Calculated properties

P63mc 4H-SiC with 1.56% substitution of C by Cd (7.6×10²⁰ cm⁻³), periodically repeated neutral dopants, h site coordinated by 4 Si, r2SCAN lattice constants of the pristine host, site symmetry 3m, no SOC by r2SCAN (remark: not checked against measurements) -> computed band center of the majority-spin Cd p states within the gap relative to E_VBM 1.60 eV, computed bottom of the Cd p in-gap level in the majority-spin channel, referenced to the valence band maximum 1.37 eV, computed E_top of the majority-spin Cd p gap level − E_VBM 1.87 eV, occupancy of the majority-spin Cd p level in the band gap 100 %, fraction on the cadmium atom of the majority-spin Cd p level in the gap 29 %